{"formula": "AlScIn2O6", "sg": "P-6m2, hexagonal", "xc": "r2SCAN", "bulk modulus B [GPa]": 186}